When W₂CrScBa₄O₁₂ (R-3m, #166) is calculated with SCAN, the atomic volume is 13.2 A^3/atom.

When a HfY₂O₅(100) slab (Cmcm, #63) is calculated with r2SCAN, the surface formation energy is 0.97 J/m².

We ran r2SCAN on an In₂HgTe₄(21-31) slab (R3, #146) and found that its surface formation energy is 0.31 J/m².

When CrVO4-type VPO4 (Cmcm) (temperature: 300, mass of: V, mass: 109.0) is calculated with Boltzmann equation in r2SCAN, with V's mass set to 109 (remark: without scattering by spins), the Tr(κ_ph)/3 at T = 300 K from the phonon Boltzmann equation at the r2SCAN level, with one atomic species assigned a different mass is 18.12 W m⁻¹ K⁻¹, the largest eigenvalue of κ_lat (r2SCAN, phonon BTE, T = 300 K, one element's mass altered) is 22.08 W m⁻¹ K⁻¹, the lattice thermal conductivity along the least conductive direction at 300 K (BTE, r2SCAN, one element's atomic mass modified) is 14.89 W m⁻¹ K⁻¹, the κ_L,max/κ_L,min at 300 K (r²SCAN, BTE, mass of one element modified) is 1.48, the isotopically pure average lattice thermal conductivity at 300 K (r2SCAN, BTE, one element's mass changed) is 18.13 W m⁻¹ K⁻¹ and the κ_L along a at 300 K (BTE, r2SCAN, one element's mass modified) is 22.08 W m⁻¹ K⁻¹.

When NdPrTe₂ (R-3m, #166) is calculated with r2SCAN+rVV10 (remark: 4f moments left out), the magnetic moment is 0.00 μ_B/atom.

When Sn₂CdMgP₄ (I-4, #82) is calculated with Boltzmann equation in r2SCAN+rVV10, the κ_ph anisotropy ratio (max/min, 300 K, r2SCAN-BTE) is 1.00, the smallest principal value of the lattice thermal conductivity tensor at 300 K from the Boltzmann transport equation with r²SCAN is 14.57 W m⁻¹ K⁻¹, the mean relative phonon linewidth at 300 K (dispersion-corrected r2SCAN) is 0.6 % and the average lattice thermal conductivity at 300 K from the Boltzmann transport equation with r2SCAN is 14.57 W m⁻¹ K⁻¹.

When RuTiTe (F-43m, #216) is calculated with r2SCAN, the magnetic moment is 0.00 μ_B/atom.

When Ga₄NaSiP₃ (Cm, #8) is calculated with r2SCAN, the atomic volume is 20.1 A^3/atom.

When Au₅Ag₄IrFe₂ (P4/mmm, #123) is calculated with r2SCAN, the density is 14.59 g/cm^3, the energy relative to the most stable decomposition products is 35 meV atom⁻¹, the cohesive energy per atom is 3.82 eV atom⁻¹ and the density of states at the Fermi level is 0.36 per eV per atom.

When NaLaPt2O6 (Pmn21) is calculated with r2SCAN, the density is 8.91 g/cm^3 and the energy relative to the most stable decomposition products is 92 meV atom⁻¹.

We ran r2SCAN on an In₂GeTe₃(010) slab (Imm2, #44) and found that its surface formation energy is 0.19 J/m².

When a Ni₃CoP₈(02-21) slab (R-3, #148) (no spin) is calculated with r2SCAN, the electron work function is 5.11 eV.

We ran HSE06+D3 on SrNa₄Sb₂ (R-3m, #166) and found that its atomic volume is 27.4 A^3/atom.

We ran r2SCAN on Os₄ReZr₅ (P4/m, #83) and found that its resistivity ρ at 300 K is 3.6 micro-ohm cm.

We ran r2SCAN+rVV10 on beta-V2O5 (P21/m) and found that its magnetic moment is 0.00 μ_B/atom.

When ZnSnP2 (Pmc21) is calculated with G₀W₀@r2SCAN (with r2SCAN's spin-orbit coupling added), the computed G0W0+SOC direct band gap is 1.46 eV and the smallest vertical gap minus band gap by single-shot GW including spin-orbit effects is 0.00 eV.